DFT results

Crystal	Space group	System	Method	Remark	Result	experiment
pyrite-type MgO2	-	-	r2SCAN	-	modulus of elasticity in shear 94 GPa; E 230 GPa	-
CaAcAl	#194	(11-20)-oriented surface	r2SCAN	-	work function φ 3.07 eV	-
Nb5S4	#87	-	r2SCAN+D4	-	modulus of elasticity in shear 67 GPa; E 174 GPa	-
Ba2Cr3As2O2	#139	-	r2SCAN+rVV10	-	cell volume per atom 18.9 A^3/atom	-
YZr2N3	I4/mmm	dilute Si solute	r2SCAN	-	solution energy of Si 1.34 eV; Si dissolution enthalpy under solute-saturated conditions 3.07 eV; change in crystal volume on incorporating a single silicon impurity 15.1 Å3	-
Sr5Ru19P12	#189	-	r2SCAN	the magnetic order is undecided	largest atomic magnetic moment 0.30 μ_B; μ0M 0.01 T; modulus of the electron spin polarization P(EF) 3 %; magnetic energy difference ΔE = E_other − EFM (lowest-energy other order) 0.0 meV per magnetic atom	-
La8Ag7AuO16	#2	-	r2SCANh	-	net magnetic moment μ 0.00 μB/atom	-
(XeF2)(IF5)	#87	(213)-oriented surface	r2SCAN+rVV10	-	surface energy σ 0.18 J/m²	-
Bi8Mg16ZnO36	P1	no spin	r2SCAN	-	D_calc 6.37 g/cm3; cohesive energy per atom 4.46 eV atom⁻¹	-
Nb2C	#164	-	r2SCAN+rVV10	-	formation enthalpy -0.59 eV atom⁻¹	Nb2C (phase not stated): formation enthalpy -190 kJ/mol, or -0.65641 eV/atom (298 K)
In31MoTe16Se32	#8	(11-1)-oriented surface	r2SCAN+rVV10	-	surface energy σ 0.43 J/m²	-
Y3Si2	P4/mbm	-	LDA	-	cell volume per atom 22.4 A^3/atom	-
Mg7ZnSc16O32	P-43m	(100) surface	r2SCAN	-	ionisation energy 5.66 eV	-
Nd5SnTe5	#12	-	r2SCAN+rVV10	-	modulus of elasticity in shear 30 GPa; E 74 GPa	-
In3GaO6	#206	chlorine interstitial	the study of a defect (r2SCAN, against HSE06's band edges)	-	E_form (mid-gap Fermi level, growth conditions favoring the defect) 4.44 eV; formation energy of the interstitial with the Fermi level at midgap, referenced to the pure element 3.24 eV	-
TaMoN	#129	(001)-oriented surface	the study of adsorption in HSE06 (starting from r2SCAN's structures)	-	ΔE_H* (HSE06) -0.405 eV	-
Pb2Bi2S5	#62	(100)-oriented surface	r2SCAN+rVV10	-	ionisation energy 5.63 eV	-
Cu3GeS4	#121	(102)-oriented surface	the study of adsorption in HSE06+D4 (starting from r2SCAN's structures)	-	HSE06-D4 Ead of H -1.09 eV; HSE06-D4 Ead of S 0.02 eV; ΔE_H* − ΔE_S* at the HSE06-D4 level -1.10 eV	-
NbPt2Zn	P4/mmm	-	r2SCAN	-	bulk modulus K 217 GPa	-
LiWO3	#161	(11-26)-oriented surface	r2SCAN	-	surface energy σ 1.30 J/m²	-
Bi(N3)3	#2	-	HSE06+D3	-	cell volume per atom 14.0 A^3/atom	-
CuNbO3	#12	-	r2SCAN	-	D_calc 4.93 g/cm3; energy above the lowest-energy combination of other phases 32 meV/atom; cohesive energy per atom 5.90 eV atom⁻¹	-
MgCdO2	#166	bromine interstitial	r2SCAN	-	M_tot(host cell + one Br atom) − M_tot(host cell) 1 μ_B	-
Zr2FeCo3	#166	-	r2SCAN	-	bulk modulus K 157 GPa	-
Hf2Mo3Si4	#92	-	r2SCAN	-	net magnetic moment μ 0.00 μB/atom	-
Bi4O7	#2	-	r2SCAN	-	D_calc 9.15 g/cm3; energy above the lowest-energy combination of other phases -13 meV/atom; cohesive energy per atom 3.83 eV atom⁻¹	-
Ag2GeTeO6	R3	-	HSE06	-	theoretical minimum direct energy gap 2.11 eV; theoretical energy gap including spin-orbit interaction 2.06 eV; D_calc 6.54 g/cm3; energy above the lowest-energy combination of other phases -19 meV/atom	-
Heusler Pd2ZrAl	Fm-3m	(211) surface	r2SCAN	-	surface energy σ 1.75 J/m²	-
OsGa15Bi8P8	#5	-	r2SCAN+rVV10	-	formation enthalpy -0.12 eV atom⁻¹	-
Pt17Zn4Sb2Cl	#99	nonmagnetic calculation	r2SCAN	-	cell volume per atom 15.6 A^3/atom	-
AuAsI	#63	-	HSE06	-	theoretical E_gap 0.00 eV	-
Fe3Ni4	#139	-	r2SCAN	-	cell volume per atom 11.2 A^3/atom	-